* transition state of the gas-phase reaction Ru(C2H5)Cp(CO)2 + Si(OH)(NH2)3 → Ru(OSi(NH2)3)Cp(CO)2 + C2H6, singlet path; second reactant: a molecular model of a silanol on nitride; surface modeled: silicon nitride: ωB97X-D3(BJ) H···C separation in the nascent bond 1.31 Å, forming-bond H-C Mayer BO 0.51
* product complex of the gas-phase protolysis MoH2Cp2 + N2H4 → MoH2(NH2NH)Cp + CpH, multiplicity = 1: ωB97X-D3(BJ) H–C distance (bond formed in the reaction) 1.10 Å, hydrogen-carbon bond order from Mayer analysis for the bond that the reaction forms 0.92
* gas-phase silylation Mo(CH2CHCH2)Cp(CO)2 + SiH4 → Mo(CH2CHCH2)(SiH3)(CO)2 + CpH: ωB97X-D3(BJ) H-C distance (new bond, second product) 1.11 Å, second-product Mayer bond order for the newly created H–C bond 0.92
* the product complex of the gas-phase protolysis Ni(CH2CHCH2)2 + CH3OH → Ni(CH2CHCH2)(CH3O) + CH3CHCH2, singlet: ωB97X-D3(BJ) H–C distance (bond formed in the reaction) 1.10 Å, hydrogen-carbon bond order from Mayer analysis for the bond that the reaction forms 0.95
* transition state of the gas-phase reaction Hf(CH3)2Cp2 + HOSiH2OSiH2OH → Hf(OSiH2OSiH2OH)(CH3)2Cp + CpH, singlet path; second reactant: a molecular model of a pair of neighbouring silanols; surface modeled: silica: ωB97X-D3(BJ) (remark: another of the model's groups binds in the highest saddle, which may lie too low) H···C separation in the nascent bond 1.48 Å, forming-bond H-C Mayer BO 0.46
* transition state of the gas-phase protolysis Ni(CH2CHCH2)Cp + HI → NiCpI + CH3CHCH2, reaction path with spin multiplicity 1: ωB97X-D3(BJ) H···C separation in the nascent bond 1.40 Å, forming-bond H-C Mayer BO 0.39
* reactant complex of the gas-phase reaction Al(CH3CH(CH3)O)(CH3)2 + SiH3OH → Al(CH3CH(CH3)O)(OSiH3)(CH3) + CH4, singlet; second reactant: a molecular model of a lone silanol, in its smallest model; surface modeled: silica: ωB97X-D3(BJ) H–C distance (bond formed in the reaction) 3.65 Å, hydrogen-carbon bond order from Mayer analysis for the bond that the reaction forms 0.00
* the product complex of the gas-phase reaction Hf(MeCp)2(CH3)2 + HOSiH2OSiH2OH → Hf(OSiH2OSiH2OH)(MeCp)(CH3)2 + MeCpH, singlet; second reactant: a molecular model of a pair of neighbouring silanols; surface modeled: silica; MeCpH: 1-methylcyclopentadiene: ωB97X-D3(BJ) H–C distance (bond formed in the reaction) 1.10 Å, hydrogen-carbon bond order from Mayer analysis for the bond that the reaction forms 0.90
* the transition state of the gas-phase protolysis WH2Cp2 + HCl → WH2CpCl + CpH, singlet path: ωB97X-D3(BJ) H···C separation in the nascent bond 1.13 Å, forming-bond H-C Mayer BO 0.82
* product complex of the gas-phase reaction Hf(N(CH3)2)3Cp + Si(OH)(NH2)3 → Hf(OSi(NH2)3)(N(CH3)2)3 + CpH, singlet; second reactant: a molecular model of a silanol on nitride; surface modeled: silicon nitride: ωB97X-D3(BJ) H–C distance (bond formed in the reaction) 1.11 Å, hydrogen-carbon bond order from Mayer analysis for the bond that the reaction forms 0.90
* transition state of the gas-phase silylation WH2Cp2 + SiH4 → WH2(SiH3)Cp + CpH, step 1 of 2 on the singlet surface: ωB97X-D3(BJ) H–C distance (bond formed in the reaction) 2.66 Å, hydrogen-carbon bond order from Mayer analysis for the bond that the reaction forms 0.00
* transition state for the gas-phase addition reaction MoO$_{2}$I$_{2}$ + HCHO → Mo(HCOO)(OH)I$_{2}$, step 1 of 2 on the singlet surface: ωB97X-D3(BJ) H–C distance (bond broken in the reaction) 1.10 Å, H-C Mayer bond order (bond broken by the reaction) 0.93, H–O distance (bond formed in the reaction) 2.26 Å, hydrogen-oxygen bond order from Mayer analysis for the bond that the reaction forms 0.00, C–O distance (bond formed in the reaction) 3.21 Å, carbon-oxygen bond order from Mayer analysis for the bond that the reaction forms 0.00